DFT results

CuNCO (space group Cmcm, no. 63) | SCAN+rVV10 | cell volume per atom: 12.1 Å³ per atom